{"compound": "tetragonal IrOsW", "space_group": "I4_1/amd", "method": "DFT-PBEsol", "theoretical energy band gap [eV]": 0.00}
{"compound": "orthorhombic Hf2Si3Bi2", "space_group": "Cmcm", "method": "r2SCAN+rVV10", "enthalpy of formation [eV/atom]": -0.41}
{"compound": "triclinic RuAg2CO2F6(001) surface", "space_group": "P-1", "method": "DFT-r2SCAN", "surface formation energy [J/m^2]": 0.07}
{"compound": "orthorhombic BiMn2Te", "space_group": "Pnma", "method": "DFT-r2SCAN", "site magnetic moment (max.) [μ_B]": 4.25, "μ0M [T]": 1.03, "absolute DOS spin polarization at EF [%]": 5, "FM stabilisation energy against the most favourable competing order [meV per magnetic atom]": 7}
{"compound": "hexagonal Mn3Ti2Ge", "space_group": "P6_3/mmc", "method": "DFT-r2SCAN", "V/N [Å3/atom]": 14.2}
{"compound": "tetragonal MoNb4As4", "space_group": "I4/m", "method": "DFT-PBEsol", "bulk modulus B [GPa]": 124}
{"compound": "hexagonal Ti3CeBa2H3O6", "space_group": "P6_3/mmc", "method": "DFT-r2SCAN", "net magnetic moment μ [Bohr magnetons per atom]": 0.00}
{"compound": "monoclinic FeBiO3", "space_group": "Cc", "method": "DFT-r2SCAN", "enthalpy of formation [eV/atom]": -1.39}